PtCu5 (001) (P2/m, No. 10) (12.5 Å film) was studied in PET-OMAD-S (machine-learned potential), where its surface energy γ equals 1.76 J/m2. Within hybrid DFT (HSE06), the (100) surface of Sc3Si (Pnma) (10.7 Å film) (remark: doubtful: it includes the strain energy of another functional's geometry) is found to have a surface energy γ of 1.62 J/m2. Within optB86b-vdW, the (11-20) surface of Ga4BP5 (R3m) (7.4 Å film) (remark: doubtful: it includes the strain energy of another functional's geometry) is found to have a surface energy γ of 0.82 J/m2. Within HSE12, the (11-20) surface of RbCaCO3F (P-6m2) (12.8 Å film) (remark: doubtful: it includes the strain energy of another functional's geometry) is found to have a surface energy γ of 0.42 J/m2. Within DFT (PBEsol), CdZn3Se2Te2 (11-20) (P3m1, No. 156) (8.4 Å film) is found to have a surface energy γ of 0.20 J/m2. Within PET-OMAD-S (machine-learned potential), the (10-10) surface of Ti2Sn (P63/mmc) (16.3 Å film) is found to have a surface energy γ of 1.78 J/m2. GeSiO4 (001) (P-42_1m, No. 113) (11.2 Å film) was studied in r2SCAN+D3(BJ) (remark: doubtful: it includes the strain energy of another functional's geometry), where its surface energy γ equals 3.05 J/m2. Within DFT (PBEsol), Co3Ag2Al (100) (C2/m, No. 12) (16.2 Å film) (remark: doubtful: the cells may differ in a second way, such as a distortion that only some of them made, so their differences needn't come from the stated change) is found to have a surface energy γ of 1.83 J/m2.